* o-hafnium oxide (Pca21), Ta atom occupying a Hf lattice site, charge 0, spin 1/2, about C1 symmetry, nucleus: Hf with 7 O at 2.04 to 2.25 Å, 3.52 Å from the atom with the most spin: HSE (remark: hardly checked against measurements for such a metal; the electron may be partly the host's own; the isotropic part lacks core polarization) isotropic hyperfine coupling constant of ¹⁷⁷Hf 11.1 MHz, dipolar ¹⁷⁷Hf hyperfine coupling constant T (A∥ = a_iso + 2T) -0.31 MHz